Computed values

RPBE run on sulfur volume diffusion in crystalline fcc silver (remark: the same calculation in r2SCAN missed its lab check) finished: energy of S in the substitutional position above its ground-state configuration there = 0.00 eV, energy difference between the substitutional S–vacancy pair on Ag sites and the most stable state of S there = 0.46 eV, relative stability of the S interstitial/interstitialcy (energy above the lowest-energy S state there) = 1.12 eV
RPBE run on S diffusion in bulk fcc Cu (remark: the same calculation in r2SCAN missed its lab check) finished: energy of S in the substitutional position above its ground-state configuration there = 0.00 eV, energy difference between the substitutional S–vacancy pair on Cu sites and the most stable state of S there = 0.64 eV